First-principles data

| crystal | symmetry | method | density of states at the Fermi energy [per eV per atom] |
|---|---|---|---|
| Al₅Pd₃Ba | Cmcm | r2SCAN | 0.41 |